We ran MACE-MPA-0+D3(BJ) (machine-learned potential) on HfTi3O8 (C2/m) (+4.5% biaxial strain in the (100) plane) and found that its V/N is 11.3 Å³/atom.